First-principles data

| Crystal | Symmetry | System | Method | Remark | d(H–P) at the defect (64-atom host supercell, 1 k-point) [Å] | Mean P–P distance (defect P to 3 neighbours, 64-site cell, 1 k-point) [Å] | Total spin magnetic moment [Bohr magnetons] |
|---|---|---|---|---|---|---|---|
| zinc-blende InP | F-43m | P on In's site next to interstitial H, charge +1, C3v symmetry | r2SCAN | further local modes may be missing | 1.426 | 2.275 | 0 |